Computed values

CuTi5TaO13 (Cm, monoclinic), (010)-oriented surface by r²SCAN -> surface energy 0.79 J/m^2
C-type Sm2O3, (111)-oriented surface by r²SCAN -> surface energy 0.99 J/m^2
Cd4Te3Se (I-42m, tetragonal), (103)-oriented surface by r²SCAN -> surface energy 0.41 J/m^2
Ni3AuN (Cmcm, orthorhombic), (010)-oriented surface, ISPIN = 1 by r²SCAN -> surface energy 1.35 J/m^2
CsLa2YTe4 (R-3m, rhombohedral), (0001)-oriented surface, another termination by r2SCAN+rVV10 -> surface energy 0.60 J/m^2
BaIrGa3 (Imma, orthorhombic), (211)-oriented surface by r²SCAN -> surface energy 0.94 J/m^2
η-Mo6Ni6C, (211)-oriented surface, ISPIN = 1 by r²SCAN -> surface energy 3.03 J/m^2
WO2 (P6_3/mmc, hexagonal), (0001)-oriented surface by r2SCAN+rVV10 -> surface energy 0.21 J/m^2
PbS2 (I4/mcm, tetragonal), (001)-oriented surface by r2SCAN+rVV10 -> surface energy 0.48 J/m^2
LaZnPO (P4/nmm, tetragonal), (102)-oriented surface by r2SCAN+rVV10 -> surface energy 0.89 J/m^2
Tl11AuPa4F32 (P1, triclinic), (1-10)-oriented surface by r²SCAN -> surface energy 0.19 J/m^2
HgAu2O(CO3) (P1, triclinic), (011)-oriented surface by r2SCAN+rVV10 (remark: may be polar) -> surface energy 0.34 J/m^2
Cs2Rb2NaSnWO3F9 (R3m, rhombohedral), (10-14)-oriented surface by r²SCAN -> surface energy 0.28 J/m^2
B5As3S3 (Pna2_1, orthorhombic), (010)-oriented surface by r2SCAN+rVV10 -> surface energy 0.95 J/m^2
TlVO3 (Pbcm, orthorhombic), (010)-oriented surface by r2SCAN+rVV10 -> surface energy 0.52 J/m^2
Pt6Al3Ge2Si (P2_1, monoclinic), (100)-oriented surface by GGA-PBEsol -> surface energy 1.14 J/m^2